Calculated properties

With r2SCAN, we obtain for monoclinic Ag4La4Te9Tl2 (C2/m) a shear modulus G of 16 GPa and a tensile modulus of 42 GPa.
Calculations on triclinic MoO3 (P-1) with r2SCAN yield a shear modulus G of 34 GPa and a tensile modulus of 77 GPa.
With r²SCAN+rVV10, we obtain for orthorhombic InSSb (Pnma) a shear modulus G of 13 GPa and a tensile modulus of 31 GPa.
Calculations on rhombohedral Br4HgZn (R-3m) with r²SCAN+rVV10 yield a shear modulus G of 9 GPa and a tensile modulus of 23 GPa.
With r2SCAN, we obtain for monoclinic B4S7Zn (C2) a shear modulus G of 63 GPa and a tensile modulus of 153 GPa.
With PBEsol, we obtain for cubic Os3PbSc4 (Im-3m) a shear modulus G of 66 GPa and a tensile modulus of 173 GPa.
Calculations on orthorhombic GeKNbO5 (Pnma) with r²SCAN+rVV10 yield a shear modulus G of 43 GPa and a tensile modulus of 110 GPa.
With r2SCAN, we obtain for trigonal C4TiVW2 (P-3m1) a shear modulus G of 209 GPa and a tensile modulus of 519 GPa.
Calculations on orthorhombic CdO2Zn (Pmn21) with r2SCAN yield a shear modulus G of 26 GPa and a tensile modulus of 73 GPa.
With r2SCAN, we obtain for tetragonal Ag3Ge6La3O24Sc4 (I4122) a shear modulus G of 54 GPa and a tensile modulus of 141 GPa.
Calculations on Mg4Ta3Au5 (P4/mmm) with r2SCAN yield a shear modulus G of 49 GPa and a tensile modulus of 130 GPa.
With r²SCAN+rVV10, we obtain for orthorhombic Au2Pd7Sc3 (Cmmm) a shear modulus G of 80 GPa and a tensile modulus of 208 GPa.